First-principles data

tetragonal ZrNi<sub>2</sub>Si<sub>2</sub> (space group No. 139) was studied in r2SCAN, where its density equals 6.48 g/cm³, its energy above competing phases equals -43 meV/atom, its cohesive energy equals 5.70 eV/atom and its states at Fermi level equals 0.51 per eV per atom.
Within r2SCAN, monoclinic Cu<sub>2</sub>ZrTe<sub>3</sub> (space group No. 12) is found to have a density of 6.54 g/cm³, an energy above competing phases of -39 meV/atom and a cohesive energy of 3.99 eV/atom.